First-principles data

ordered NiSe0.5S0.5 in P-3m1, No. 164, 2 + 2 superlattice by DFT-PBE => mass density 6.556 g/cm^3, average distance from each atom to its closest neighbor 2.435 Å, unit-cell edge length a 3.569 Å, unit-cell parameter c 10.49 Å, average nearest-neighbor distance around S (CN = 6) 2.416 Å, average nearest-neighbor distance around Se (CN = 6) 2.470 Å
ordered Hf0.5Zr0.5S0.5Se0.5Te in P3m1, No. 156, 2 + 2 superlattice by PBE+D3(BJ) => cell volume per atom 25.9 Å³/atom
ZrC in P6_3mc, No. 186 by DFT-PBE => formation enthalpy -0.40 eV/atom; vs experiment: ZrC (Fm-3m): formation enthalpy -188 kJ/mol (298 K)
GeBi2Te4, 2D sheet by HSE06@PBE => calculated VBM–CBM gap 1.40 eV